Computed values

At the PET-OMat-S (machine-learned potential) level, HfNiGeSi (P2_1/m, #11) shows a polycrystalline shear modulus in the Voigt-Reuss-Hill approximation of 34.46 GPa, a Young's modulus (Voigt–Reuss–Hill average) of 94.85 GPa, a Poisson's ratio (Hill) of 0.376, a polycrystalline P-wave velocity of 4.532 km/s, a transverse sound velocity v_t of the polycrystalline aggregate of 2.018 km/s and a Debye temperature Θ_D from the average sound velocity of 265.9 K.
According to PET-MAD-S 1.6 (machine-learned potential), InGaAlP3 (Cm) has a polycrystalline shear modulus in the Voigt-Reuss-Hill approximation of 41.13 GPa and a Young's modulus (Voigt–Reuss–Hill average) of 104.0 GPa.